binary-encounter-Bethe (BEB) theory on Hartree-Fock orbitals with an ωB97M-V threshold gives gaseous SiBr4 (name: silicon tetrabromide) (remark: not checked against measurements) a total electron-impact ionization cross section at 12 eV of 0.526 Å², a total electron-impact ionization cross section at 15 eV of 3.10 Å², a total electron-impact ionization cross section at 20 eV of 7.87 Å², a total electron-impact ionization cross section at 30 eV of 13.5 Å², a total electron-impact ionization cross section at 50 eV of 17.5 Å² and a total electron-impact ionization cross section at 70 eV of 17.8 Å².
binary-encounter-Bethe (BEB) theory on Hartree-Fock orbitals with an ωB97M-V threshold predicts that gaseous InCl2I (name: dichloroiodoindium) (remark: not checked against measurements) has a total electron-impact ionization cross section at 12 eV of 0.510 Å², a total electron-impact ionization cross section at 15 eV of 2.59 Å², a total electron-impact ionization cross section at 20 eV of 6.29 Å², a total electron-impact ionization cross section at 30 eV of 10.6 Å², a total electron-impact ionization cross section at 50 eV of 13.8 Å² and a total electron-impact ionization cross section at 70 eV of 14.3 Å².
binary-encounter-Bethe (BEB) theory on Hartree-Fock orbitals with an ωB97M-V threshold predicts that gaseous HfCl4(NHMe2) (name: tetrachloro(dimethylamine)hafnium) (remark: not checked against measurements; Hartree-Fock's electronic state may differ from DFT's) has a total electron-impact ionization cross section at 12 eV of 0.283 Å², a total electron-impact ionization cross section at 15 eV of 2.39 Å², a total electron-impact ionization cross section at 20 eV of 7.87 Å², a total electron-impact ionization cross section at 30 eV of 15.5 Å², a total electron-impact ionization cross section at 50 eV of 21.7 Å² and a total electron-impact ionization cross section at 70 eV of 23.1 Å².
binary-encounter-Bethe (BEB) theory on Hartree-Fock orbitals with an ωB97M-V threshold gives gaseous SiF2 (name: silicon difluoride) (remark: not checked against measurements) a total electron-impact ionization cross section at 12 eV of 0.0964 Å², a total electron-impact ionization cross section at 15 eV of 0.453 Å², a total electron-impact ionization cross section at 20 eV of 1.04 Å², a total electron-impact ionization cross section at 30 eV of 2.46 Å², a total electron-impact ionization cross section at 50 eV of 3.83 Å² and a total electron-impact ionization cross section at 70 eV of 4.32 Å².